At the r2SCAN level, SrAuScSe3 in P21/m, #11 shows a ⟨V_Bader⟩(Sr) of 19.0 Å^3, a ⟨V_Bader⟩(Au) of 22.0 Å^3, a ⟨V_Bader⟩(Sc) of 10.8 Å^3 and a ⟨V_Bader⟩(Se) of 31.1 Å^3.